Computed values

[r2SCAN+rVV10] Pd7PtIn2Al2 (Pm, no. 6): atomic volume = 15.3 Å³ per atom
[HSE06+D3] AgCuBeSiTe4 (I-4, no. 82): atomic volume = 25.3 Å³ per atom
[r²SCAN] NbFeBeAl (F-43m, no. 216): total magnetic moment per atom = 0.00 μ_B/atom
[G0W0 with spin-orbit coupling] CsBe4As3 (P4/mmm, no. 123): calculated band-gap energy = 1.40 eV
[r²SCAN] CuAu3Be4 (R3, no. 146): atomic volume = 12.2 Å³ per atom
[an estimate of Ce³⁺'s light (r2SCAN+U ΔSCF and a learned potential's force constants)] Lu2OCl4 (P42/n, no. 86): estimated Stokes shift for trivalent cerium = 0.17 eV, est. emission FWHM per band (Ce³⁺ doublet, 300 K) = 161 meV
[r²SCAN] ErGaO3 (P63cm): formation energy per atom = -3.04 eV/atom
[r2SCAN+rVV10] LiPaO3 (R-3m): total magnetic moment per atom = 0.00 μ_B/atom
[r²SCAN] Ta3Ir12Ge2 (Cm, no. 8): total magnetic moment per atom = 0.00 μ_B/atom
[r2SCAN+rVV10] LiNb2S4 (R-3m, no. 166): total magnetic moment per atom = 0.00 μ_B/atom
[r2SCANh] Ca6Cu6BiSbP4 (Amm2, no. 38): calculated band-gap energy = 0.00 eV
[r2SCAN+rVV10] AsS3 (P1, no. 1): calculated lowest direct bandgap = 2.35 eV
[r²SCAN] (2 1 1)-oriented BeZnSi2As4 surface (I-4, no. 82): specific surface energy = 0.97 J m⁻²
[r2SCAN+rVV10] MgHf3O (Pm-3m): bulk elastic modulus = 134 GPa
[r²SCAN] LiHoO2 (P21/c, no. 14): formation energy per atom = -3.21 eV/atom
[r²SCAN] Ti2MnCu2Zn2 (I4/mmm): formation energy per atom = -0.14 eV/atom